With DFT-r2SCAN, we obtain for Al3LaCaO7 [Cmm2] an elastic tensor component C11 of 215 GPa, an elastic tensor component C12 of 69.2 GPa, an elastic tensor component C13 of 64.1 GPa, an elastic tensor component C22 of 247 GPa, an elastic tensor component C23 of 79.1 GPa and an elastic tensor component C33 of 200 GPa.
With DFT-r2SCAN, we obtain for Cu2ZnGeTeS3 [Cm] an elastic tensor component C46 of -0.9 GPa.
With DFT-r2SCAN, we obtain for ZrBaGe2O7 [C2] an elastic tensor component C11 of 239 GPa, an elastic tensor component C12 of 65.6 GPa, an elastic tensor component C13 of 87.8 GPa, an elastic tensor component C22 of 133 GPa, an elastic tensor component C23 of 103 GPa and an elastic tensor component C33 of 178 GPa.
With r2SCAN+rVV10 and r2SCAN, we obtain for Sn2Se3S [Pm] an elastic tensor component C46 of -1.0 GPa.
With r2SCAN and PBEsol+U, we obtain for Pt2PdF9 [C2] an elastic tensor component C44 of 6.8 GPa, an elastic tensor component C55 of 42.6 GPa, an elastic tensor component C66 of 16.2 GPa, an elastic tensor component C15 of 22.4 GPa, an elastic tensor component C25 of -8.3 GPa and an elastic tensor component C35 of 9.0 GPa.
Calculations on Eu2GeSe4 [P2_1] with PBEsol+U yield an elastic tensor component C11 of 59.2 GPa, an elastic tensor component C12 of 19.6 GPa, an elastic tensor component C13 of 23.1 GPa, an elastic tensor component C22 of 51.8 GPa, an elastic tensor component C23 of 17.7 GPa and an elastic tensor component C33 of 62.9 GPa.
With DFT-r2SCAN, we obtain for Bi4Ti3O12 (BIT) [Pc] an elastic tensor component C46 of 3.8 GPa.
With DFT-r2SCAN, we obtain for SrAl2P2O8F2 [P2_12_12_1] an elastic tensor component C44 of 41.9 GPa, an elastic tensor component C55 of 81.1 GPa and an elastic tensor component C66 of 90.6 GPa.
With DFT-r2SCAN, we obtain for AlSbO4 (aluminium antimonate) [I4_1md] an elastic tensor component C11 of 463 GPa, an elastic tensor component C12 of 18.4 GPa, an elastic tensor component C13 of 144 GPa, an elastic tensor component C33 of 492 GPa, an elastic tensor component C44 of 139 GPa and an elastic tensor component C66 of 63.0 GPa.
Calculations on Au2O7Se2 [Pba2] with r2SCAN+rVV10 and r2SCAN yield an elastic tensor component C11 of 73.3 GPa, an elastic tensor component C12 of 47.2 GPa, an elastic tensor component C13 of 16.0 GPa, an elastic tensor component C22 of 133 GPa, an elastic tensor component C23 of 34.7 GPa and an elastic tensor component C33 of 48.0 GPa.
With r2SCAN+U and HSE06, we obtain for V2Gd5O12 [C2] an elastic tensor component C44 of 56.7 GPa, an elastic tensor component C55 of 73.8 GPa, an elastic tensor component C66 of 69.0 GPa, an elastic tensor component C15 of 8.2 GPa, an elastic tensor component C25 of 5.6 GPa and an elastic tensor component C35 of 4.5 GPa.
With r2SCAN and HSE06, we obtain for Cr2CoSe3S [Cm] an elastic tensor component C44 of 61.5 GPa, an elastic tensor component C55 of 48.6 GPa, an elastic tensor component C66 of 30.0 GPa, an elastic tensor component C15 of -5.2 GPa, an elastic tensor component C25 of 12.8 GPa and an elastic tensor component C35 of 3.7 GPa.
With r2SCAN+rVV10 and r2SCAN, we obtain for MgMoTeO6 (magnesium tellurite molybdate) [P2_12_12] an elastic tensor component C11 of 173 GPa, an elastic tensor component C12 of 73.4 GPa, an elastic tensor component C13 of 34.4 GPa, an elastic tensor component C22 of 167 GPa, an elastic tensor component C23 of 14.2 GPa and an elastic tensor component C33 of 86.2 GPa.
Calculations on ZnO (zinc(II) oxide) [R3m] with DFT-r2SCAN yield an elastic tensor component C11 of 213 GPa, an elastic tensor component C12 of 129 GPa, an elastic tensor component C13 of 110 GPa, an elastic tensor component C33 of 231 GPa, an elastic tensor component C44 of 36.3 GPa and an elastic tensor component C14 of -11.6 GPa.
Calculations on V2Mg2SrO8 [I4_1cd] with DFT-r2SCAN yield an elastic tensor component C11 of 162 GPa, an elastic tensor component C12 of 64.0 GPa, an elastic tensor component C13 of 55.3 GPa, an elastic tensor component C33 of 145 GPa, an elastic tensor component C44 of 57.8 GPa and an elastic tensor component C66 of 45.5 GPa.
Calculations on SnGe3S4 [Pm] with r2SCAN+rVV10 and r2SCAN yield an elastic tensor component C46 of 2.0 GPa.